[DD-r2SCANH] Zr4N2O5 in I4cm, +2% biaxial strain in the (110) plane: theoretical band-gap energy = 3.9 eV